Simulation summary

Crystal, Space group, Method, Result
Co2KTe2(111) surface, No. 63, r2SCAN, surface energy 0.2 J/m²
Fe4NiRh, No. 123, r2SCAN, shear modulus 49 GPa; Young's modulus 136 GPa
S5SiTi2, No. 166, r2SCAN+rVV10, density 3.04 g/cm³; energy above competing phases 164 meV/atom; cohesive energy 4.92 eV/atom; states at Fermi level 0.26 per eV per atom
Co6La8Mg, No. 148, r2SCAN, volume 26 Å³ per atom
C4PtTa5, No. 194, PBEsol, density 15.64 g/cm³; energy above competing phases 50 meV/atom; states at Fermi level 0.50 per eV per atom
FO2V, No. 9, r2SCAN, shear modulus 43 GPa; Young's modulus 87 GPa
NiO4Sr3, No. 167, r2SCAN+U, energy of formation -2.5 eV per atom
Ba2CrHg6O24Ru4Sc3, No. 148, r2SCAN+rVV10, energy of formation -1.8 eV per atom